Computed values

MnSn (space group P213); DFT (LDA); magnetic moment: 1.60 μB/atom
Pt3Fe2 (space group I4/mmm); DFT-r2SCAN; magnetic moment: 1.50 μB/atom
AgCd2Fe (space group P4/mmm), (001) plane strained biaxially by +3%, remaining dimensions unchanged; DFT (LDA); magnetic moment: 0.63 μB/atom
CoCa2O3 (space group P-3m1); PBEsol+SOC; magnetic moment: 0.50 μB/atom
NiGdCdGe2 (space group F222); PBEsol+U; magnetic moment: 1.42 μB/atom
AlFeLa2O6 (space group I4/m), (001) in-plane biaxial strain of +1.5%; DFT-r2SCAN (remark: not the ground state; doubtful: two programs disagree under PBEsol); magnetic moment: 0.50 μB/atom
NdCsS2 (space group P63/mmc), P = 1 GPa; SOGGA; magnetic moment: 0.75 μB/atom
WFePb2O6 (space group Fm-3m), lattice parameters set to Ba2FeWO6 values; AM05; magnetic moment: 0.40 μB/atom
In2Ti3Al3 (space group Amm2), lattice parameters set to Mg3Ti3In2 values; BEEF-vdW; magnetic moment: 0.06 μB/atom
MnLiCsTe2 (space group I-4m2), (001) in-plane biaxial strain of +0.8%; DFT-PBEsol (remark: not the ground state); magnetic moment: 1.00 μB/atom
AlCo7 (space group Fm-3m); DFT-HSE06; magnetic moment: 1.42 μB/atom
Ni3Rh2 (space group Immm), (100) plane strained biaxially by -1.5%, remaining dimensions unchanged; DFT-r2SCAN (remark: doubtful: two programs disagree under PBEsol); magnetic moment: 0.89 μB/atom